First-principles data

Compound; Symmetry; Case; Theory; Remark; Accepting-mode phonon energy ħΩ for charge state +2, along the +2/+1 configuration coordinate [meV]; Relaxation energy in charge state +1, from the equilibrium geometry of charge state +2 [eV]; Huang–Rhys factor S for relaxation in charge state +1 from the geometry of charge state +2; Accepting-mode phonon energy ħΩ for charge state +1, along the +2/+1 configuration coordinate [meV]; PL FWHM (0 K, electron capture, initial charge +2) [eV]
monoclinic HfO2; P21/c, monoclinic; (V_O + La_Hf) complex, O site type: 3 × Hf at mean 2.08 Å, spin polarization 1 μB at q = +2 and 0 μB at q = +1; DD-r²SCAN; such values missed their lab check; 25; 1.50; 44; 30; 0.56